## GeSi6C in R3m
DFT (r2SCAN) results
V/N: 18.1 Å³ per atom

## W3Pt2Ni in P4/mmm
DFT (r2SCAN) results
enthalpy of formation: -0.09 eV per atom

## Ge3Si5 in Fmm2
GFN1-xTB (tight binding) results
V/N: 22.8 Å³ per atom

## AgPtB in P-3m1, No. 164
DFT (r2SCAN) results
remark: doubtful: the cells may differ in a second way, such as a distortion that only some of them made, so their differences needn't come from the stated change
DOS within ~0.4 eV of EF: 0.369 states/eV per atom